DFT results

Cu4Ta3NbO12 [C2] by PBEsol+U (remark: doubtful: it includes the strain energy of another functional's geometry) → CuNbO3–CuTaO3 mixing energy (C2/m endmembers as reference) 1.065 meV per atom